splitting of the silicon–nitrogen bond of SiF2-NH in the SiF2NH(SiH2NH)2 ring, a molecular model of silicon nitride, on reaction with HF2⁻ in water, 1 M etchant, 3 more waters treated explicitly, associative channel by LC-ωPBE-D3(BJ)/SMD//B3LYP-D4 (remark: this method missed its lab check) => G(reactant complex) − G(separated reactants) at 25 °C 30.8 kJ/mol, relative Gibbs energy of TS1 (Si-F bond forming and H transfer, 25 °C, separated reactants taken as zero) 52.1 kJ/mol, free energy of intermediate 1 (adduct) at 25 °C with respect to the separated reactants 22.0 kJ/mol, free energy of the second transition state (Si–O bond formation and hydrogen transfer) with respect to the isolated reactants at 25 °C 66.9 kJ/mol, free energy of intermediate 2 (an adduct) with respect to the isolated reactants at 25 °C -1.8 kJ/mol, Gibbs energy of the third activated complex (breaking of the Si-N bond and transfer of H) minus that of the separated reactants at 25 °C 17.0 kJ/mol
gas-phase fragmentation of the FeCl(CO)2⁻ anion to FeCl(CO)⁻ and neutral CO by ωB97M-V//ωB97X-D3(BJ) (remark: not checked against measurements; unsure, as CCSD(T) disagrees; spin-contaminated) => dissociation energy D_0 1.15 eV
corundum (alumina), substitutional arsenic on the aluminum site, most stable configuration of each charge state by HSE06 (remark: the supercell may bias an open shell's anisotropy; not checked against measurements) => lowest eigenvalue of the elastic dipole tensor in charge state -1, with the Fermi level at the VBM (positive for lattice expansion) 9.6 eV, elastic dipole tensor, middle principal component, q = -1, EF at VBM, positive if the defect expands the lattice 26.6 eV, largest eigenvalue of the defect force-dipole tensor at charge -1, with the Fermi level at the valence band edge (positive when the defect expands the lattice) 26.6 eV
Al(CH3)Cl* on Al/Co-terminated CoAl(110) by r²SCAN+rVV10//rev-vdW-DF2 (remark: the same calculation in rev-vdW-DF2 missed its lab check; the slab's lower magnetic state isn't used) => ΔE_form (ref. Al(s), CH4(g), HCl(g), H2(g)) -2.37 eV
the gas-phase silylation HfF4 + SiH2Cl2 → Hf(SiHCl2)F3 + HF by transition-state theory with Eckart tunneling on r²SCAN-D4//ωB97X-D3(BJ) (remark: not checked against measurements) => log10 of the high-pressure-limit rate constant (cm³ molecule⁻¹ s⁻¹) at 100 °C -40.7, log10 of the high-pressure-limit rate constant (cm³ molecule⁻¹ s⁻¹) at 200 °C -34.9, log10 of the high-pressure-limit rate constant (cm³ molecule⁻¹ s⁻¹) at 300 °C -31.2, log10 of the high-pressure-limit rate constant (cm³ molecule⁻¹ s⁻¹) at 400 °C -28.6
pseudomorphic Ru on Ta(110) by r²SCAN+rVV10 => lower principal misfit strain (positive if stretched) (against its own hcp (0001)) -0.3 %, higher principal misfit strain (positive if stretched) (against its own hcp (0001)) 22.2 %, biaxial misfit strain relative to bcc (110) at equal atomic volume (tensile positive) 10.1 %
acid hydrolysis of the Si–N bond in the silicon nitride cluster model Si(OH)3-NH2 by H3O⁺ in aqueous solution, 1 M etchant, 4 more waters treated explicitly, associative channel by PBE0-D3(BJ)/SMD//B3LYP-D4 (remark: this method missed its lab check; the change with temperature is unreliable; ωB97M-V's Si-N barriers are far below those from measured etch rates) => log10 of the reaction rate per bond in 1/s from the Eyring equation at 80 °C with 1 M etchant 9.0, log10 of the reaction rate per bond in 1/s from the Eyring equation at 160 °C with 1 M etchant 9.2
β-Si3N4(0001) with 6.0 NH2 and 6.0 NH per nm², band of the Si-N stretch of NH bonded to Hf and Si (mixed with the motion of the slab's own bonds; one mode per cell) at the reacting site after the step N-H* + Hf(MeCp)2Me(OMe) → N-Hf(MeCp)2(OMe)* + CH4, 1.5 nm² cell by PBEsol (remark: such values missed their lab check in r2SCAN+rVV10; the product may have lower forms) => ω_harm 855 cm^-1
HZO (HfZrO4) (space group Pc), substitutional manganese on the hafnium site, net spin moment: 3 μB for charge 0, 4 μB for charge -1 by HSE06 (remark: such barriers missed their lab check, and real ones can be far lower) => Marcus electron-capture barrier, q = 0 0.98 eV
silicon-I, tin at a substitutional site adjacent to the nitrogen interstitial, charge 0, spin 1/2, about Cs symmetry, nucleus: Sn with 4 Si at 2.55 to 2.64 Å, part of the defect, 3.22 Å from the atom with the most spin by HSE06 (remark: sensitive to the k-mesh; the isotropic part lacks core polarization) => isotropic ¹¹⁹Sn hyperfine coupling constant A_iso -619 MHz, anisotropic ¹¹⁹Sn hyperfine coupling constant b (A∥ = a + 2b) 28.8 MHz
a-In–Ga–Zn–O with cation ratio In:Ga:Zn = 3:2:1, H atom (of a hydroxyl; nearest O at 0.985 and 1.75 Å; its O has In at 2.15 Å (which has 6 O), In at 2.19 Å (5 O), Zn at 2.42 Å (5 O)) at interstitial H (charge +1; as a hydroxyl; nearest metals In at 2.4 Å, In at 2.6 Å, Ga at 2.6 Å, Ga at 2.6 Å and Zn at 2.7 Å) by HSE06 on r²SCAN geometries (remark: such values missed their lab check, which had only other elements; a learned potential made the glass) => nuclear quadrupole coupling constant C_Q of ²H 0.233 MHz, asymmetry ηQ of the quadrupole coupling tensor 0.07
lithium rhodium silicide (LiRh2Si2) (space group P4/mbm), structure optimized with r2SCAN by r²SCAN + SOC => specific Sharvin conductance, (001) plane 0.433 ×10¹⁵ S/m², specific Sharvin conductance, (100) plane 0.376 ×10¹⁵ S/m², specific Sharvin conductance, (110) plane 0.375 ×10¹⁵ S/m², specific Sharvin conductance, (101) plane 0.420 ×10¹⁵ S/m², specific Sharvin conductance, (111) plane 0.407 ×10¹⁵ S/m²
perovskite-type SrTiO3 in which calcium replaces 2 of the strontium atoms in 8 formula units, one SQS supercell at zero stress, Pmm2 symmetry, apc ≤ bpc ≤ cpc by r²SCAN+rVV10 (remark: this method missed its lab check; the perovskite cell's tilts and polarity may come from its cation order; the cell is polar, so this may be a frozen ferroelectric's response; omits the quantum motion that keeps real SrTiO3 non-polar) => wavenumber of the soft transverse optical phonon polarised along a 54 cm^-1, ω_soft (E ∥ b) 65 cm^-1, soft-mode frequency along the c axis 56 cm^-1, Δε_soft/ε_ion along a 0.85, relative weight of the soft mode in the phonon part of the permittivity (E ∥ b) 0.84, fraction of the c-axis ionic permittivity due to the soft mode 0.58
SiOCH, modeled as methylated amorphous SiO2 with 2.8 Si-CH3 and 1.4 OH per nm², 1-octanethiol adsorbed, 2.90 nm² supercell by r²SCAN+rVV10 (remark: not checked against measurements; one patch of a glass that a learned potential made; the slab may have a lower form) => non-dissociative adsorption energy (negative if bound) -0.89 eV
the gas-phase dissociation Co2(CO)8 → Co(CO)4 + Co(CO)4 by PBE0-D3(BJ)//ωB97X-D3(BJ) (remark: not checked against measurements; the double hybrid and the other functionals disagree) => bond dissociation energy at 0 K 0.85 eV
gaseous YF2 by ωB97M-V//PBE0-D3(BJ) => ground-state 2S+1 2
half-monolayer (2×1) phase of O in triply coordinated sites on Mo(110), C atom (bonded to H, O and C, and to 2 Mo of the surface) of intact adsorbed MeCHO, at a coverage of 0.89/nm² by PBEsol ΔSCF on r²SCAN+rVV10 geometries => C 1s core-electron binding energy (CEBE) from EF on a scale anchored to one measured line 285.10 eV
anion fragmentation (GaCl2(NH2)⁻ → GaCl2 + NH2⁻, gas phase) by ωB97M-V//ωB97X-D3(BJ) (remark: not checked against measurements) => dissociation energy D_0 4.14 eV
polar Pca2₁ Hf0.5Zr0.5O2 containing Gd on 6.25% of cation sites together with compensating O-site vacancies on 1.56% of O sites, epitaxially strained to the (001) plane of the polar phase at -1% biaxial strain, in its own lowest-energy orientation, single Hf15Zr15Gd2O63 SQS by r²SCAN+rVV10 (remark: not checked against measurements) => smallest pseudocubic lattice constant 5.007 Å, bpc (apc ≤ bpc ≤ cpc) 5.129 Å, length of the longest pseudocubic cell edge 5.216 Å
Cu monomer on Ta(110) with a quarter of the first-layer atoms replaced by Pd by r²SCAN+rVV10 (remark: not checked against measurements; the added element's arrangement is assumed) => Ea for hopping along the fast-diffusion direction 0.423 eV
dissociative electron attachment to gas-phase AsCl2Br yielding Cl⁻ and AsClBr by ωB97M-V//ωB97X-D3(BJ) (remark: not checked against measurements) => thermodynamic energy threshold E_thr at 0 K -0.47 eV
elementary step SiCl3N(CH3)2* → SiCl2N(CH3)2* + Cl* on the Si-terminated (011) surface of IrSi (axes b < a < c) by rev-vdW-DF2 (remark: not checked against measurements) => surface reaction energy ΔE, each adsorbate in its own cell -1.92 eV
monoclinic hafnium oxide (space group P21/c), oxygen vacancy, charge -1, spin 1/2, on the O site with 4 Hf at a mean 2.20 Å, about C1 symmetry, nucleus: Hf with 6 O at 2.05 to 2.25 Å, 3.39 Å from the atom with the most spin by r²SCAN on HSE06 geometries (remark: hardly checked against measurements for such a metal; the orbital term is left out, and may be large; the isotropic part lacks core polarization) => Hf-177 isotropic HFCC 52.6 MHz, ¹⁷⁷Hf anisotropic hyperfine parameter b (A∥ = a + 2b) 4.30 MHz
splitting of the free SrBr⁺ molecular ion into a singly charged strontium cation and a neutral bromine atom by ωB97M-V//ωB97X-D3(BJ) (remark: not checked against measurements) => dissociation energy D_0 3.71 eV